| Crystal | Space group | Case | Theory | Remark | Result |
|---|---|---|---|---|---|
| 4H-SiC | - | Ta<sub>Si</sub>, at a cubic (k) Si lattice site, total spin moment 1 μB in the 0 charge state and 2 μB in the -1 charge state | DD-r2SCAN | - | acceptor level (0/1−) above E<sub>v</sub> 3.28 eV; acceptor level (0/1−) below E<sub>c</sub> 0.22 eV |
| Ge (Fd-3m) with As on 1.56% of the Ge sites (6.8×10²⁰ cm⁻³) | - | periodic array of neutral dopants, at the undoped r2SCAN lattice, no spin-orbit coupling, conduction band edge taken at L | HSE06 on r2SCAN geometries | not checked against measurements; the sampled k-points may miss some valleys | Fermi level relative to the conduction band minimum of the undoped host at the same electron concentration with a jellium background 0.406 eV |
| gaseous RuClBr⁺ | - | cation of: bromochlororuthenium | ωB97M-V//ωB97X-D3(BJ) | - | ground-state multiplicity 4 |
| two-atom system of uncharged Rb and Ba in free space | - | lowest-energy state found, zero impact parameter, as a function of c.m. collision energy | scalar-relativistic r2SCAN | not checked against measurements | distance of closest approach r<sub>0</sub> at E = 1 eV 2.846 Å; distance of closest approach r<sub>0</sub> at E = 3 eV 2.436 Å; distance of closest approach r<sub>0</sub> at E = 10 eV 2.023 Å; distance of closest approach r<sub>0</sub> at E = 30 eV 1.659 Å; distance of closest approach r<sub>0</sub> at E = 100 eV 1.286 Å; distance of closest approach r<sub>0</sub> at E = 300 eV 0.971 Å |
| amorphous Si3N4 with 4.3 NH2 and 4.3 NH per nm² | - | reaction Ru(tmm)(CO)3 → Ru(tmm)(CO)2* + CO (Ru(tmm)(CO)3 = tricarbonyl(trimethylenemethane)ruthenium) at a full inhibitor layer of pivalic acid (bound by tBuCOOH + NH2* → C5H9O2* + NH3; 3.4 per nm²), less one molecule per cell,, 1.16 nm² cell | rev-vdW-DF2//r2SCAN+rVV10 | not checked against measurements; its edge-sharing tetrahedra may be unusually reactive; one patch of a glass that a learned potential made; the slab has a lower form | reaction energy from the separated reactants to the adsorbed products 1.31 eV; ΔE<sub>r</sub> for non-interacting reactants going to non-interacting products 1.31 eV |
| amorphous InGaZnO<sub>4</sub> (a-InGaZnO<sub>4</sub>) | - | In atom (bonded to 6 O; 3.66 Å from the defect) at an O vacancy holding one H (charge -1; as H on metal; the missing O was bonded to 1 In, 2 Ga and 1 Zn; nearest metals Ga at 1.8 Å, Ga at 2.1 Å, In at 2.3 Å, Zn at 2.4 Å and In at 3.7 Å) | HSE06 on r2SCAN geometries | such values missed their lab check, which had only other elements; a learned potential made the glass; metals trap two of the electrons, and in HSE06 such forms are almost never as stable as charge +1; the sign means little, as η is near 1 | ¹¹⁵In quadrupolar coupling constant C_Q 228 MHz |
| reaction Rh(acac)(CO)2* → Rh(CO)2* + acac* on Rh(111) precovered with 5.1 H per nm² | - | 1.57 nm² cell, acac: acetylacetonate | rev-vdW-DF2 | this method missed its lab check on clean surfaces' barriers; DFT didn't follow the whole path | forward barrier E<sub>a</sub>,fwd, referenced to the adsorbed reactant 1.04 eV; E<sub>TS</sub> relative to the gas-phase reactant -2.13 eV; transition-state destabilisation relative to the clean surface, both energies referenced to the gas (positive = less stable) 0.19 eV |
| ZnEt2 adsorbed on bare GaN(10-10) | - | molecular adsorbate, areal density 0.55 nm⁻² | rev-vdW-DF2//r2SCAN+rVV10 | not checked against measurements; at best metastable, as a reacted form is lower in r2SCAN+rVV10 | adsorption energy, negative when adsorption is favourable -1.23 eV |
| planar layered-hexagonal ZnO, constrained flat | - | wz (0001) in-plane lattice, ε<sub>∥</sub> = -2% | r2SCAN+rVV10 | not checked against measurements | unit-cell edge length a 3.161 Å; unit-cell parameter c 4.988 Å |
| (110)-oriented CuAl surface | #12 | outer planes as cut: Al/Al/Cu/Al at depths of 0.0/0.5/0.9/1.3 Å, axes: 12.1 × 4.1 × 6.9 Å | r2SCAN+rVV10//rev-vdW-DF2 | not checked against measurements | workfunction 4.54 eV |
| α-quartz SiO2 | P3221 | Mg on Si's site, charge -1, spin 1/2, about C1 symmetry, nucleus: Si with 4 O at 1.56 to 1.64 Å, 3.65 Å from the atom with the most spin | PBEsol on HSE06 geometries | HSE06, which gave the structure, may spread the hole too far | atomic spin population (Voronoi partitioning) 0.000 electrons |
| gaseous SnH3Et⁺ | - | doublet, in loosely held pieces, cation of: ethyltrihydridotin | ωB97X-D3(BJ) | - | net atomic charge of tin in the Hirshfeld scheme 0.72 e; Hirshfeld spin population ρ<sub>spin</sub>(Sn) 0.62 |
| A-La<sub>2</sub>O<sub>3</sub> | - | H<sub>i</sub>, total magnetization (μB): 0 for q = +1, 1 for q = 0 | HISS | one charge is never the lowest (negative U); this method missed its lab check | donor level (1+/0) above E<sub>v</sub> 5.46 eV; donor level (1+/0) below E<sub>c</sub> 0.43 eV |
| In-Zn-O in the amorphous phase (In:Zn at. ratio 1:1) | - | O atom (bonded to 2 In and 1 Zn; to 3 In and 1 Zn without the defect; 3.74 Å from the defect) at interstitial H (charge -1; as a hydroxyl; nearest metals Zn at 2.3 Å, In at 2.5 Å, In at 2.6 Å, In at 2.8 Å and In at 2.8 Å) | LAK on r2SCAN geometries | such values missed their lab check; a learned potential made the glass; metals trap two of the electrons, and in HSE06 such forms are almost never as stable as charge +1; includes a lasting rearrangement of the glass | oxygen-17 quadrupolar coupling C_Q 1.70 MHz |
| C | #227 | fully relaxed (110)[1-10] shear deformation | r2SCAN | - | strain energy at 21% shear strain 380.3 meV per atom; strain energy at 24.5% shear strain 514.1 meV per atom; strain energy at 28% shear strain 664.6 meV per atom; strain energy at 31.5% shear strain 828.3 meV per atom; strain energy at 35% shear strain 1003.0 meV per atom; strain energy at 38.5% shear strain 1185.1 meV per atom |
| gas-phase reaction [Ga(OiPr)]2 → 2 Ga(OiPr) | - | - | a collision-limit estimate on PBE0-D3(BJ) | not checked against measurements | upper-limit estimate of log10(k<sub>∞</sub> / s⁻¹) at T = 200 °C 6.8; upper-limit estimate of log10(k<sub>∞</sub> / s⁻¹) at T = 300 °C 9.1; upper-limit estimate of log10(k<sub>∞</sub> / s⁻¹) at T = 400 °C 10.7 |